Calculated properties

bare Mo(110) slab, surface Mo atom (bonded to 10 Mo, and to 2 Cl of the adsorbate; 0.1 Å above the adsorbate-free surface's top heavy atom) beside the adsorbed product of the step MoCl5 → MoCl4* + Cl*, coverage 0.89 per nm² by r2SCAN+rVV10 (remark: the product may have lower forms) -> shortest Mo–Mo bond 2.68 Å, maximum Mo–Mo bond length 3.16 Å, closest Mo–Cl contact distance to the adsorbate 2.63 Å, d$_{max}$(Mo–Cl_ads) 2.85 Å